First-principles data

[vdW-DF-cx] ε-MoO3, isolated sheet, 1 layer: ionization energy = 8.37 eV; vs observed: MoO3 (Pnma): ionisation energy 9.5 eV
[PBE+D3(BJ)] HfSSe (Cm), isolated sheet, 2 layers: ionization energy = 5.73 eV
[DFT-PBE] In3AlGaN2Sb3 (Cm), (010) surface, 4.0 Å film: ionization energy = 5.09 eV
[DFT-PBEsol] theta-Al2O3 (C2/m), (110) surface, 8.5 Å film: ionization energy = 6.53 eV
[PBE+D3(BJ)] CsCl-type CsBr (Pm-3m), (110) surface, 12.0 Å film: ionization energy = 5.16 eV; vs observed: CsBr (Pm-3m): ionisation energy 7.29 eV (photoelectric threshold)
[DFT (LDA)] γ-GaSe (R3m), sheet, 1 layer: ionization energy = 6.07 eV; vs observed: GaSe (phase not stated): ionisation energy 5.4 eV
[DFT-PBEsol] B3NP2 (Imm2), (100) surface, 7.5 Å film: ionization energy = 5.63 eV
[DFT-PBEsol] chalcopyrite AgGaSe2 (110) surface (I-42d), 6.3 Å film: ionization energy = 5.76 eV
[DFT (r2SCAN)] Mg3P2 (111) surface (Pn-3m), 7.0 Å film: ionization energy = 4.24 eV
[hybrid DFT (HSE06)] rock-salt BaS (110) surface, 20.2 Å film: ionization energy = 4.41 eV; vs observed: BaS (cubic, Fm-3m): ionisation energy 4.9 eV (298 K, photoelectric threshold)
[DFT (LDA)] Ga2SeS, sheet (remark: doubtful): ionization energy = 6.10 eV
[DFT-PBEsol] KMgBi (P4/nmm), (100) surface, 7.3 Å film: ionization energy = 3.63 eV
[DFT-PBE] low cristobalite (SiO2), (001) surface plane, 8.6 Å film: ionization energy = 7.90 eV; vs observed: SiO2 (amorphous): ionisation energy 9.4 eV
[DFT (LDA)] Mg6SiSn2 (001) surface (Immm), 14.0 Å film: ionization energy = 3.99 eV
[PBE0@PBE] In4GaAlN6 (010) surface (Cm), 15.3 Å film: ionization energy = 6.32 eV
[DFT (r2SCAN)] FeTi2P2Cl2 (010) surface (Cm), 8.2 Å film (remark: doubtful): ionization energy = 4.51 eV